Calculated properties

Q: What does r²SCAN give for ZrRhIrZn in F-43m?
A: The enthalpy of formation is -0.8 eV/atom.

Task: estimate the r²SCAN+rVV10 result for Mg3In2Cl8 in C2/m.
Answer: electron effective mass me* along the b direction 1.6 m_e, electron effective mass in a direction tilted 23 degrees from the perpendicular to the ab plane 2.0 m_e and electron m* at 3° relative to [10−1] 3.7 m_e

Task: estimate the r²SCAN result for IrPd4Zn5 in P4/mmm.
Answer: Fermi-level density of states 0.26 per eV per atom

Task: estimate the r²SCAN+rVV10 result for Sr2InBi5 in I4/mmm.
Answer: absorption cross section per unit volume of a small sphere in water from 400 to 700 nm 16 μm²/μm³ and absorption cross section per unit volume of a small sphere in water from 700 to 1350 nm 2.6 μm²/μm³